First-principles data

[r²SCAN+rVV10] (2×1)-reconstructed Si₀.₅Ge₀.₅(100) surface with each dimer atom terminated by one hydrogen atom, etch step (*Ge)(*Si)(*SiH)GeF + HF(g) → (*Ge)(*SiH)GeF2 + *SiH (HF breaking the Ge-Si back bond), initial d(Ge–F) = 1.77 Å, d(Ge–Si) = 2.40 and 2.46 Å, d(Ge–Ge) = 2.44 Å at the reacting Ge, cleaved bond 2.40 Å, cell area 1.22 nm² (remark: this method missed its lab check on barriers; one random arrangement of the alloy): activation energy from the adsorbed state = 1.84 eV, saddle-point energy relative to the separated-reactant asymptote = 1.26 eV, backward barrier = 1.42 eV
[HSE06 ΔSCF on r²SCAN+rVV10 geometries] bare Ge(100) in the p(2×2) buckled-dimer reconstruction, N atom (bonded to H and 2 Si, and to Ge of the surface) of intact adsorbed SiMe3(NHSiMe3), adsorption density 0.78 nm⁻² (remark: not checked against measurements): N 1s core-level shift relative to N bonded to H and 2 Si in gas-phase SiMe3(NHSiMe3) = 0.67 eV